First-principles data

Formula  Space group  Method  Heat of formation [eV atom⁻¹]
HfCoAl5  P4/mmm  r2SCAN  -0.45
Fe₂Pd₇  P-31m  MACE-MPA-0 (machine-learned potential)  -0.06
Hf₂MnCo₃  R-3m  PBEsol  -0.39
MgGeTeO6  P312  PBEsol  -1.75